Calculated properties

## AlN (wurtzite), Zn content 16.7% and Zr content 16.7% of cation sites, (0001) growth plane, +2% biaxial strain, one quasi-random Al$_{32}$Zn$_8$Zr$_8$N$_{48}$ simulation cell, free of domain walls
r2SCAN+rVV10 results
remark: not checked against measurements
piezoelectric stress coefficient e$_{33}$: 2.65 C/m2
piezoelectric stress coefficient e$_{31}$: -0.55 C/m2
piezoelectric stress coefficient e$_{15}$: -0.18 C/m2
effective thin-film piezoelectric coefficient e$_{31}$,f: -1.94 C/m2

## Pca2₁ ZrO$_2$ with Ce on 12.5% of the cation sites, clustered on neighbouring sites, stress-free Zr$_{28}$Ce$_4$O$_{64}$ cell, monodomain, 1 = long axis, 3 = polarization direction with fluorite as the nonpolar reference
r2SCAN+rVV10 results
remark: not checked against measurements
piezoelectric stress coefficient e$_{33}$: -1.83 C/m2
piezoelectric stress coefficient e$_{31}$: -1.47 C/m2
piezoelectric stress coefficient e$_{32}$: -1.87 C/m2
piezoelectric stress coefficient e$_{15}$: -0.16 C/m2
piezoelectric stress coefficient e$_{24}$: 0.72 C/m2

## Al$_{0.67}$Sc$_{0.33}$N (wurtzite), Ca content 2.08% and Hf content 2.08% of cation sites, zero external stress, random alloy modelled by one Al$_{30}$Sc$_{16}$HfCaN$_{48}$ SQS, no domain walls
HSE results
remark: not checked against measurements
piezoelectric stress coefficient e$_{33}$: 2.58 C/m2
piezoelectric stress coefficient e$_{31}$: -0.70 C/m2
piezoelectric stress coefficient e$_{15}$: -0.24 C/m2
effective thin-film piezoelectric coefficient e$_{31}$,f: -2.44 C/m2

## Ga$_{0.75}$Sc$_{0.25}$N (wurtzite), La content 16.7% of cation sites, zero external stress, random alloy modelled by one Ga$_{28}$Sc$_{12}$La$_8$N$_{48}$ SQS, no domain walls
HSE results
remark: not checked against measurements
piezoelectric stress coefficient e$_{33}$: 1.63 C/m2
piezoelectric stress coefficient e$_{31}$: -0.53 C/m2
piezoelectric stress coefficient e$_{15}$: -0.39 C/m2
effective thin-film piezoelectric coefficient e$_{31}$,f: -1.38 C/m2

## AlN (wurtzite), In content 50% of cation sites, zero external stress, random alloy modelled by one Al$_{24}$In$_{24}$N$_{48}$ SQS, no domain walls
HSE results
remark: not checked against measurements
piezoelectric stress coefficient e$_{33}$: 1.28 C/m2
piezoelectric stress coefficient e$_{31}$: -0.57 C/m2
piezoelectric stress coefficient e$_{15}$: -0.38 C/m2
effective thin-film piezoelectric coefficient e$_{31}$,f: -0.99 C/m2

## polar orthorhombic (Pca21) ZrO$_2$ with Ti on 12.5% of the cation sites, (111) layer strained biaxially by -2%, random alloy modelled by a single Zr$_{28}$Ti$_4$O$_{64}$ SQS, no domain walls, long axis as 1 and polarization direction as 3, fluorite taken as the nonpolar reference
GGA-PBEsol results
remark: not checked against measurements
piezoelectric stress coefficient e$_{33}$: -2.22 C/m2
piezoelectric stress coefficient e$_{31}$: -1.87 C/m2
piezoelectric stress coefficient e$_{32}$: -2.33 C/m2
piezoelectric stress coefficient e$_{15}$: -0.33 C/m2
piezoelectric stress coefficient e$_{24}$: 0.93 C/m2

## AlN (wurtzite), Ga content 83.3% of cation sites, zero external stress, random alloy modelled by one Ga$_{40}$Al$_8$N$_{48}$ SQS, no domain walls
GGA-PBEsol results
remark: not checked against measurements
piezoelectric stress coefficient e$_{33}$: 0.84 C/m2
piezoelectric stress coefficient e$_{31}$: -0.46 C/m2
piezoelectric stress coefficient e$_{15}$: -0.31 C/m2
effective thin-film piezoelectric coefficient e$_{31}$,f: -0.67 C/m2

## polar orthorhombic (Pca21) Hf0.5Zr0.5O2 with Ga on 6.25% of the cation sites and compensating vacancies on 1.56% of the O sites, (001) film at +1% biaxial strain, one quasi-random Hf15Zr15Ga2O63 cell, single domain, axis 1 the long one and 3 along the polarization as counted from fluorite
r2SCAN+rVV10 results
remark: not checked against measurements
piezoelectric stress coefficient e$_{33}$: -1.54 C/m2
piezoelectric stress coefficient e$_{31}$: -2.09 C/m2
piezoelectric stress coefficient e$_{32}$: -1.65 C/m2
piezoelectric stress coefficient e$_{15}$: -0.37 C/m2
piezoelectric stress coefficient e$_{24}$: 0.81 C/m2

## polar orthorhombic (Pca21) Hf0.5Zr0.5O2 with Y on 12.5% of the cation sites and compensating vacancies on 3.12% of the O sites, stress-free, one quasi-random Hf14Zr14Y4O62 cell, single domain, axis 1 the long one and 3 along the polarization as counted from fluorite
r2SCAN+rVV10 results
remark: not checked against measurements; functionals disagree widely
piezoelectric stress coefficient e$_{33}$: -0.70 C/m2

## polar orthorhombic (Pca21) ZrO2 with Lu on 6.25% of the cation sites and compensating vacancies on 1.56% of the O sites, stress-free, one quasi-random Zr30Lu2O63 cell, single domain, axis 1 the long one and 3 along the polarization as counted from fluorite
r2SCAN+rVV10 results
remark: not checked against measurements
piezoelectric stress coefficient e$_{33}$: -1.43 C/m2
piezoelectric stress coefficient e$_{31}$: -1.25 C/m2
piezoelectric stress coefficient e$_{32}$: -1.72 C/m2
piezoelectric stress coefficient e$_{15}$: -0.17 C/m2
piezoelectric stress coefficient e$_{24}$: 0.71 C/m2

## wurtzite AlN with In on 8.33% of the cation sites, (0001) film at +1% biaxial strain, one quasi-random Al44In4N48 cell, single domain
GGA-PBEsol results
remark: not checked against measurements
piezoelectric stress coefficient e$_{33}$: 1.68 C/m2
piezoelectric stress coefficient e$_{31}$: -0.57 C/m2
piezoelectric stress coefficient e$_{15}$: -0.29 C/m2
effective thin-film piezoelectric coefficient e$_{31}$,f: -1.12 C/m2

## AlN (wurtzite), B content 4.17% and Y content 4.17% of cation sites, zero external stress, random alloy modelled by one Al$_{44}$B$_2$Y$_2$N$_{48}$ SQS, no domain walls
r²SCAN results
remark: not checked against measurements
piezoelectric stress coefficient e$_{33}$: 1.50 C/m2
piezoelectric stress coefficient e$_{31}$: -0.56 C/m2
piezoelectric stress coefficient e$_{15}$: -0.30 C/m2
effective thin-film piezoelectric coefficient e$_{31}$,f: -1.03 C/m2

## wurtzite AlN with Yb on 33.3% of the cation sites, stress-free, one quasi-random Al32Yb16N48 cell, single domain
HSE results
remark: not checked against measurements
piezoelectric stress coefficient e$_{33}$: 2.18 C/m2
piezoelectric stress coefficient e$_{31}$: -0.76 C/m2
piezoelectric stress coefficient e$_{15}$: -0.33 C/m2
effective thin-film piezoelectric coefficient e$_{31}$,f: -1.97 C/m2

## AlN (wurtzite), Mg content 8.33% and Ti content 8.33% of cation sites, (0001) growth plane, -1% biaxial strain, one quasi-random Al$_{40}$Mg$_4$Ti$_4$N$_{48}$ simulation cell, free of domain walls
r²SCAN results
remark: not checked against measurements
piezoelectric stress coefficient e$_{33}$: 1.54 C/m2
piezoelectric stress coefficient e$_{31}$: -0.63 C/m2
piezoelectric stress coefficient e$_{15}$: -0.32 C/m2
effective thin-film piezoelectric coefficient e$_{31}$,f: -1.15 C/m2

## ZrO$_2$:(Al,Ta) in the polar Pca2₁ phase, on 12.5% and 12.5% of cation sites respectively, zero external stress, one Zr$_{24}$Al$_4$Ta$_4$O$_{64}$ SQS supercell, one domain, index 1 for the long axis and 3 for the polar axis, pointing along P relative to fluorite
r2SCAN+rVV10 results
remark: not checked against measurements
piezoelectric stress coefficient e$_{33}$: -1.84 C/m2
piezoelectric stress coefficient e$_{31}$: -3.06 C/m2
piezoelectric stress coefficient e$_{32}$: -2.10 C/m2
piezoelectric stress coefficient e$_{15}$: -0.50 C/m2
piezoelectric stress coefficient e$_{24}$: 0.72 C/m2

## Al$_{0.83}$Sc$_{0.17}$N (wurtzite), Gd content 8.33% of cation sites, zero external stress, random alloy modelled by one Al$_{36}$Sc$_8$Gd$_4$N$_{48}$ SQS, no domain walls
r2SCAN+rVV10 results
remark: not checked against measurements
piezoelectric stress coefficient e$_{33}$: 2.09 C/m2
piezoelectric stress coefficient e$_{31}$: -0.70 C/m2
piezoelectric stress coefficient e$_{15}$: -0.33 C/m2
effective thin-film piezoelectric coefficient e$_{31}$,f: -1.73 C/m2

## Ga$_{0.75}$Sc$_{0.25}$N (wurtzite), B content 12.5% of cation sites, zero external stress, random alloy modelled by one Ga$_{30}$Sc$_{12}$B$_6$N$_{48}$ SQS, no domain walls
GGA-PBEsol results
remark: not checked against measurements
piezoelectric stress coefficient e$_{33}$: 2.12 C/m2
piezoelectric stress coefficient e$_{31}$: -0.45 C/m2
piezoelectric stress coefficient e$_{15}$: -0.19 C/m2
effective thin-film piezoelectric coefficient e$_{31}$,f: -1.49 C/m2

## AlN (wurtzite), Zn content 12.5% and Ge content 12.5% of cation sites, zero external stress, random alloy modelled by one Al$_{36}$Zn$_6$Ge$_6$N$_{48}$ SQS, no domain walls
r²SCAN results
remark: not checked against measurements
piezoelectric stress coefficient e$_{33}$: 1.17 C/m2
piezoelectric stress coefficient e$_{31}$: -0.52 C/m2
piezoelectric stress coefficient e$_{15}$: -0.31 C/m2
effective thin-film piezoelectric coefficient e$_{31}$,f: -0.83 C/m2

## polar o-ZrO$_2$ co-doped with cation-site La (6.25%) and anion-site H (3.12%), zero external stress, one Zr$_{30}$La$_2$O$_{62}$H$_2$ SQS supercell, one domain, index 1 for the long axis and 3 for the polar axis, pointing along P relative to fluorite
DFT-LDA results
remark: not checked against measurements
piezoelectric stress coefficient e$_{33}$: -1.78 C/m2
piezoelectric stress coefficient e$_{31}$: -1.20 C/m2
piezoelectric stress coefficient e$_{32}$: -1.62 C/m2
piezoelectric stress coefficient e$_{15}$: -0.17 C/m2
piezoelectric stress coefficient e$_{24}$: 0.68 C/m2

## wurtzite GaN with Mg on 4.17% of the cation sites and Si on 4.17% of the cation sites, stress-free, one quasi-random Ga44Mg2Si2N48 cell, single domain
r2SCAN+rVV10 results
remark: not checked against measurements
piezoelectric stress coefficient e$_{33}$: 0.82 C/m2
piezoelectric stress coefficient e$_{31}$: -0.45 C/m2
piezoelectric stress coefficient e$_{15}$: -0.32 C/m2
effective thin-film piezoelectric coefficient e$_{31}$,f: -0.65 C/m2

## AlN (wurtzite), Mg content 16.7% and Hf content 16.7% of cation sites, (0001) growth plane, -2% biaxial strain, one quasi-random Al$_{32}$Mg$_8$Hf$_8$N$_{48}$ simulation cell, free of domain walls
DFT-LDA results
remark: not checked against measurements
piezoelectric stress coefficient e$_{33}$: 1.94 C/m2
piezoelectric stress coefficient e$_{31}$: -0.76 C/m2
piezoelectric stress coefficient e$_{15}$: -0.48 C/m2
effective thin-film piezoelectric coefficient e$_{31}$,f: -1.67 C/m2

## AlN (wurtzite), Ca content 8.33% and Ti content 8.33% of cation sites, zero external stress, random alloy modelled by one Al$_{40}$Ca$_4$Ti$_4$N$_{48}$ SQS, no domain walls
r2SCAN+rVV10 results
remark: not checked against measurements
piezoelectric stress coefficient e$_{33}$: 1.67 C/m2
piezoelectric stress coefficient e$_{31}$: -0.55 C/m2
piezoelectric stress coefficient e$_{15}$: -0.32 C/m2
effective thin-film piezoelectric coefficient e$_{31}$,f: -1.21 C/m2

## polar orthorhombic (Pca21) Hf$_{0.5}$Zr$_{0.5}$O$_2$ with C on 3.12% of the cation sites, zero external stress, one Zr$_{16}$Hf$_{15}$CO$_{64}$ SQS supercell, one domain, index 1 for the long axis and 3 for the polar axis, pointing along P relative to fluorite
DFT-LDA results
remark: not checked against measurements
piezoelectric stress coefficient e$_{33}$: -1.26 C/m2
piezoelectric stress coefficient e$_{31}$: -1.06 C/m2
piezoelectric stress coefficient e$_{32}$: -1.29 C/m2
piezoelectric stress coefficient e$_{15}$: -0.15 C/m2
piezoelectric stress coefficient e$_{24}$: 0.61 C/m2

## wurtzite GaN with In on 33.3% of the cation sites, (0001) film at -2% biaxial strain, one quasi-random Ga32In16N48 cell, single domain
r²SCAN results
remark: not checked against measurements
piezoelectric stress coefficient e$_{33}$: 0.66 C/m2
piezoelectric stress coefficient e$_{31}$: -0.67 C/m2
piezoelectric stress coefficient e$_{15}$: -0.45 C/m2
effective thin-film piezoelectric coefficient e$_{31}$,f: -0.86 C/m2